An O atom (bonded to 2 In, 1 Ga and 1 Zn at 2.03 to 2.21 Å) in amorphous InGaZnO4 of low density (4.75 g/cm³) (defect-free, quenched sample 1) was studied in r²SCAN with semicore states (remark: such values missed their lab check; a learned potential made the glass), where its nuclear quadrupole coupling constant C_Q of ¹⁷O equals -1.51 MHz.